Calculated properties

Within SCAN+rVV10, Ga(Si) in Ni6SiS2 (space group I4mm) (site fraction 1/4) is found to have a DOS near E_F (about ±0.4 eV) of 0.600 states/eV per atom.